Crystal & Space group & Theory & Spin-orbit-induced spin splitting in the valence band [meV] & Valence-band linear Rashba/Dresselhaus spin-splitting coefficient [eV Å] & Conduction band spin-splitting energy [meV] & Conduction-band spin-splitting coefficient α [eV Å] \\
\hline
(C$_6$H$_{10}$O$_4$N$_2$)Cl$_2$ & P-1 & r2SCAN + spin-orbit coupling & 0.00 & 0.00 & 0.00 & 0.00 \\